At the optB88-vdW level, W2MoSi6 (Fmmm) shows a near-Fermi-level density of states (DOS, window half-width ≈ 0.4 eV) of 0.132 states/eV per atom.